Computed values

- chalcopyrite CuBSe2 in I-42d, +0.5% biaxial strain in the (001) plane: TASK theoretical E<sub>g</sub>^dir 2.092 eV
- NbN in I4<sub>1</sub>md, biaxial ε<sub>∥</sub> = +1.2%, (001) plane: GGA-PBEsol theoretical E<sub>g</sub>^dir 0.535 eV
- BeHF in I2<sub>1</sub>2<sub>1</sub>2<sub>1</sub>: r2SCAN+D3(BJ) theoretical E<sub>g</sub>^dir 7.080 eV
- Pt<sub>2</sub>CsFr<sub>3</sub>H<sub>4</sub> in Amm2, ε<sub>biax</sub> = +3% in the (100) plane, all other strains zero: HSE06 hybrid DFT theoretical E<sub>g</sub>^dir 2.030 eV